Calculated properties

Task: estimate the RPBE ΔSCF on r2SCAN+rVV10 geometries result for a surface Ir atom (bonded to 9 Ir, and to Br of the adsorbate; level with the adsorbate-free surface's top heavy atom; one of 6 alike) beside reacted Br2 (split into 2 × Br (on Ir)) on clean Ir(111) surface (adsorption density 0.98 nm⁻²) (remark: other products may be lower).
Answer: iridium 4f7/2 electron binding energy below the Fermi level after calibration against a single experimental peak 60.46 eV and ΔBE(Ir 4f7/2) vs. the substrate peak -0.35 eV